| formula | symmetry | functional | remark | energy of mixing ΔE_mix (reference states: K2AlF5 and Ag2AlF5, both in space group P4/mmm) [meV atom⁻¹] |
|---|---|---|---|---|
| KAgAlF5 | Pmmm | RPBE | doubtful: the cell and its end members may not have kept one structure | -2.513 |